Calculated properties

1. amorphous Al<sub>2</sub>O<sub>3</sub> with 7.2×10¹⁴ OH/cm², W(CO)6 adsorbed on a full inhibitor layer of aniline (bound by aniline + OH* → C6H6N* + H2O; 4.5 per nm²), 1.11 nm² surface unit cell: ωB97M-V//r2SCAN+rVV10 (remark: not checked against measurements; one patch of a glass that a learned potential made; the slab has a lower form) molecular adsorption energy, E(surface + molecule) − E(surface) − E(molecule) -0.40 eV
2. methylated a-SiO<sub>2</sub> slab modeling SiOCH, bearing 2.8 Si-CH<sub>3</sub> groups and 1.4 OH groups per nm², N,N-dimethylaniline adsorbed, 1.45 nm² surface unit cell: rev-vdW-DF2//r2SCAN+rVV10 (remark: not checked against measurements; one patch of a glass that a learned potential made; the slab may have a lower form) molecular adsorption energy, E(surface + molecule) − E(surface) − E(molecule) -0.84 eV